Calculated properties

Be2Ir4GaAl (space group R-3m), neutral Ir vacancy (next to 1 Al, 4 Be and 3 Ga), 32-atom cell; DFT (r2SCAN); average outward displacement of the defect's nearest neighbors -0.026 angstrom; maximum host-atom displacement 0.135 angstrom
GeSi₃O₈ (space group C2, no. 5), neutral interstitial F (Fᵢ), 24-atom simulation cell; PBEsol+D3(BJ); M_tot per cell 1 μB; largest local magnetic moment (spin contribution) 0.519 μB
NbW₂Mo₃ (space group C2/m, no. 12); MACE-MPA-0 (machine-learned potential) (remark: without LO-TO splitting); highest optical phonon frequency at Γ 252 cm^-1
TiSb₂ (space group I4/mcm, no. 140), (101) slab, 8.8 Å slab; DFT-PBE; surface energy 0.88 J m⁻²
Ta2W3C2N3 (space group P3m1), H substituting for N (site 1 of 3), 16.7% H; r2SCAN+rVV10; mean density of states in a window of roughly ±0.4 eV centred on E_F 0.192 states/eV per atom
In₂PSb (space group R3m, no. 160), (11-20) slab, 6.7 Å slab; PET-OMat-S (machine-learned potential); surface energy 0.40 J m⁻²
Co₂PtSi₆ (space group P-3m1, no. 164), (10-10) slab, 6.6 Å slab; DFT (r2SCAN); work function φ 4.98 eV
CdMgMo₂O₈ (space group P2, no. 3); PET-MAD-S 1.6 (machine-learned potential); ω_max(Γ) of the simulation cell 862.8 cm^-1
SnO₂, (001) film, roughly 8 angstroms thick; DFT-PBE; VBM depth below vacuum 7.23 eV
Ru2RhPt (space group Pmm2); PET-MAD-S 1.6 (machine-learned potential); VRH shear modulus G 115.9 GPa; modulus of elasticity (Hill average) 306.3 GPa; Poisson's ratio ν_H in the Hill approximation 0.321
BiSb₃Te₆ (space group Cm, no. 8), sheet, 2L; PBE+D3(BJ); VBM depth below vacuum 4.36 eV
2H-MoS₂ (space group P6₃/mmc, no. 194), substitutional Sc on the Mo site (Sc_Mo), site fraction 1/8; MACE-MPA-0 (machine-learned potential) (remark: doubtful: it includes the strain energy of another functional's geometry); energy of substitution -0.29 eV
galena (PbS) (space group Fm-3m, no. 225), (001) slab, 5.9 Å slab; HSE06@PBE; electron affinity χ 2.61 eV; vs experiment: PbS (Fm-3m): electron affinity = 4.6 eV (300 K)
Ti₄Nb₃Al₉ (space group P4/mmm, no. 123), substitutional Hf on the Ti site (Hf_Ti) (site 2 of 3), site fraction 1/8; PET-OMat-S (machine-learned potential); energy of substitution 0.28 eV
Rb₂SbCl₆ (space group Fm-3m, no. 225), neutral interstitial O (Oᵢ), 36-atom simulation cell, with respect to the elemental phases; DFT (LDA) (remark: doubtful: it includes the strain energy of another functional's geometry); formation enthalpy -0.39 eV
TaSnS₃Se (space group Pm, no. 6), sheet, 1 ML; r2SCAN+rVV10; mean density of states in a window of roughly ±0.2 eV centred on E_F 0.387 states/eV per atom
GeSiO₄ (space group Pmn2₁, no. 31), (100) slab, 8.3 Å slab; DFT-PBEsol; electron affinity χ 5.72 eV
CaBi₂ (space group Cmcm, no. 63), (001) slab, 11.3 Å slab; DFT (LDA) (remark: doubtful: it includes the strain energy of another functional's geometry); surface energy 0.72 J m⁻²
Si₃GeC₂O₄ (space group C2, no. 5), sheet, 1 ML; r2SCAN+D3(BJ); formation energy -1.47 eV atom⁻¹
IrCuAl₄ (space group I422, no. 97), (100) slab, 12.1 Å slab; DFT (LDA); work function φ 4.43 eV
GeFe2O4 (space group Fd-3m); PBE+U; magnetic moment per atom 1.14 Bohr magnetons per atom
AlB₅N₆ (space group P-62m, no. 189); rev-vdW-DF2; calculated band-gap energy 3.79 eV
Cu₃Cd₃P₄ (space group P-43m, no. 215); PBE+D3(BJ); mean density of states in a window of roughly ±0.4 eV centred on E_F 0.463 states/eV per atom
In5P4As (space group R3m); GFN1-xTB (tight binding); VRH shear modulus G 22.66 GPa; modulus of elasticity (Hill average) 60.86 GPa; elastic constant C11 99.60 GPa; elastic constant C12 49.76 GPa; elastic constant C13 44.16 GPa; elastic constant C33 105.5 GPa